{"formula": "Pt8SbP2", "sg": "C2/m", "xc": "optPBE-vdW", "N(E) within ~0.4 eV of E_F [states/eV per atom]": 0.463}